Calculations on Mg2Nb2C (space group P-3m1) (face: (0 0 1)) with r2SCAN meta-GGA yield a share of the equilibrium shape on {0001} of 49 %.

With r2SCAN meta-GGA, we obtain for Al1 N3 Sc4 (space group P6_3/mmc) a share of the equilibrium shape on {0001} of 13 %.

Calculations on Hf1 Li1 S8 W3 (space group P6_3/mmc) (face: (0 0 1)) with r2SCAN meta-GGA yield a share of the equilibrium shape on {0001} of 68 %.

Calculations on Hf2 Te1 (space group P6_3/mmc) (face: (0 0 1)) with r2SCAN meta-GGA (remark: with most of the surface rearranged) yield a share of the equilibrium shape on {0001} of 23 %.

With r2SCAN+rVV10, we obtain for Bi3 Sr5 (space group P6_3/mcm) (face: (0 0 1)) a share of the equilibrium shape on {0001} of 4 %.

With r2SCAN+rVV10, we obtain for Al1 B2 (space group P6/mmm) (face: (0 0 1)) a share of the equilibrium shape on {0001} of 21 %.

Calculations on Ag1 Pt1 (space group P-6m2) (face: (0 0 1)) with r2SCAN meta-GGA yield a share of the equilibrium shape on {0001} of 13 %.

Calculations on Li1 O6 Ru1 Te1 (space group P-31c) (face: (0 0 1)) with r2SCAN meta-GGA yield a share of the equilibrium shape on {0001} of 50 %.